Calculated properties

r2SCAN meta-GGA gives CaAgGe (Pnma) a bulk modulus K of 64 GPa. r2SCAN meta-GGA predicts that Cu4LaBa (P6/mmm) has a bulk modulus K of 54 GPa. r2SCAN meta-GGA gives MoTaTi (P3m1) a bulk modulus K of 189 GPa. r2SCAN meta-GGA gives In3Ni2Sr3 (C2/m) a bulk modulus K of 39 GPa. r2SCAN meta-GGA gives AlGa2Ni3 (P1) a bulk modulus K of 168 GPa. r2SCAN meta-GGA gives Ni13Ca3Sr (R3m) a bulk modulus K of 109 GPa. r2SCAN+U gives MoNi2O6 (Pbcn) a bulk modulus K of 141 GPa. r2SCAN meta-GGA predicts that Ti2PdAsTe2 (R-3m) has a bulk modulus K of 99 GPa. r2SCAN meta-GGA predicts that TiMn2Co4Sb3 (P42/nmc) has a bulk modulus K of 145 GPa. r2SCAN meta-GGA gives Sc7SiS5 (Cmcm) a bulk modulus K of 100 GPa. r2SCAN+rVV10 gives HgCdTeS (R3m) a bulk modulus K of 50 GPa. r2SCAN+D4 predicts that SiAs4Te7 (P-3m1) has a bulk modulus K of 36 GPa. r2SCAN meta-GGA gives ZrAgCsS3 (P21/m) a bulk modulus K of 34 GPa. r2SCAN meta-GGA gives ZnCu7Hf4Si8 (P-42m) a bulk modulus K of 153 GPa. r2SCAN+rVV10 gives Bi3InS6 (R3m) a bulk modulus K of 36 GPa. r2SCAN+U+rVV10 gives TiGe6NbMoF24 (P1) a bulk modulus K of 19 GPa.